DFT results

When the (001) surface of Mg2Pd2Ga3 (C2/m) (12.4 Å film) is calculated with PBEsol (remark: doubtful), the density of states within about 0.2 eV of the Fermi level is 0.359 states/eV per atom. When a (100)-oriented Ru2SrGeAs surface (I4mm) (8.5 Å film) is calculated with HSE06, the density of states within about 0.2 eV of the Fermi level is 0.477 states/eV per atom. When Ag2CrO2 (P-3m1) is calculated with r2SCAN, the density of states within about 0.2 eV of the Fermi level is 0.353 states/eV per atom, the spin polarisation near the Fermi level is 84.77 % and the largest spin moment on one atom is 2.444 μB. When a (001)-oriented Mn3Si4 surface (I4/mmm) (9.2 Å film) is calculated with r2SCAN+rVV10, the density of states within about 0.2 eV of the Fermi level is 0.596 states/eV per atom, the spin polarisation near the Fermi level is -55.70 % and the largest spin moment on one atom is 0.640 μB. When the (100) surface of ZrIrPtZn (I-4m2) (4.1 Å film) is calculated with BLYP, the density of states within about 0.2 eV of the Fermi level is 0.574 states/eV per atom. We ran r2SCAN on a (110) surface slab of IrYb (about 12 Å thick, with Pd for the outermost Ir) and found that its density of states within about 0.2 eV of the Fermi level is 5.208 states/eV per atom. When the (10-10) surface of Mg2Pd3Sn (P-3m1) (7.8 Å film) is calculated with PBEsol, the density of states within about 0.2 eV of the Fermi level is 0.425 states/eV per atom. When ordered ScP0.5As0.5 (P63/mmc) is calculated with r2SCAN, the density of states within about 0.2 eV of the Fermi level is 0.132 states/eV per atom. We ran r2SCAN on NbRuCu (I4mm) and found that its density of states within about 0.2 eV of the Fermi level is 0.624 states/eV per atom and its mean Fermi velocity is 2.089 10⁵ m/s. We ran r2SCAN on the (11-20) surface of RuCo3Ni3 (R3m) (6.3 Å film) and found that its density of states within about 0.2 eV of the Fermi level is 1.048 states/eV per atom, its spin polarisation near the Fermi level is -58.14 % and its largest spin moment on one atom is 2.113 μB. When Pt2Rh7 (P-31m) is calculated with PBEsol, the density of states within about 0.2 eV of the Fermi level is 1.485 states/eV per atom. When the (001) surface of V2Ni3 (Cmcm) (4.1 Å film) is calculated with r2SCAN, the density of states within about 0.2 eV of the Fermi level is 0.960 states/eV per atom, the spin polarisation near the Fermi level is 19.09 % and the largest spin moment on one atom is 1.043 μB. We ran BEEF-vdW on the (101) surface of Lu2Cu2In (P4/mbm) (9.8 Å film) (remark: doubtful) and found that its density of states within about 0.2 eV of the Fermi level is 0.700 states/eV per atom. We ran MS-B86bl on a (10-10)-oriented Al6RhGe2 surface (P-62m) (11.6 Å film) and found that its density of states within about 0.2 eV of the Fermi level is 0.320 states/eV per atom. When the (100) surface of SrPdAl3 (I4mm) (10.8 Å film) is calculated with mBEEF (remark: doubtful), the density of states within about 0.2 eV of the Fermi level is 0.529 states/eV per atom. When the (100) surface of ScMnPt2 (I4/mmm) (4.1 Å film) is calculated with HSE06, the density of states within about 0.2 eV of the Fermi level is 0.400 states/eV per atom, the spin polarisation near the Fermi level is -12.28 % and the largest spin moment on one atom is 4.590 μB. We ran PBEsol on NiMoAs (P-62m) and found that its density of states within about 0.2 eV of the Fermi level is 0.802 states/eV per atom, its shear modulus (Hill average) is 88.51 GPa, its Young's modulus (Hill average) is 235.5 GPa, its elastic constant C11 is 348.2 GPa, its elastic constant C12 is 181.2 GPa and its elastic constant C13 is 176.0 GPa. We ran PBEsol on a (110)-oriented AgPd3Ti2 surface (P4/mmm) (8.0 Å film) and found that its density of states within about 0.2 eV of the Fermi level is 1.263 states/eV per atom. We ran PBEsol on ordered Mg2PdGa0.5Al0.5 (P-6m2) and found that its density of states within about 0.2 eV of the Fermi level is 0.322 states/eV per atom, its shear modulus (Hill average) is 43.18 GPa, its Young's modulus (Hill average) is 110.0 GPa, its elastic constant C11 is 153.6 GPa, its elastic constant C12 is 75.89 GPa and its elastic constant C13 is 42.61 GPa. We ran r2SCAN+SOC on MoTa2Ge2Si4 (C2) and found that its density of states within about 0.2 eV of the Fermi level is 0.294 states/eV per atom. When the (110) surface of RuPdGa2 (P4/mmm) (8.6 Å film) is calculated with HSE06, the density of states within about 0.2 eV of the Fermi level is 0.279 states/eV per atom. We ran PBEsol on the (010) surface of TaNb2W2Si10 (Fmmm) (8.0 Å film) and found that its density of states within about 0.2 eV of the Fermi level is 0.554 states/eV per atom. When a (10-10) surface slab of W6Ta (about 10 Å thick ({541} on the underlying cubic axes), with Nb for the outermost W) is calculated with r2SCAN, the density of states within about 0.2 eV of the Fermi level is 0.688 states/eV per atom. We ran r2SCAN+SOC on a (100)-oriented ordered LaP0.8Sb0.2 surface (C2/m) (6.2 Å film) and found that its density of states within about 0.2 eV of the Fermi level is 0.395 states/eV per atom.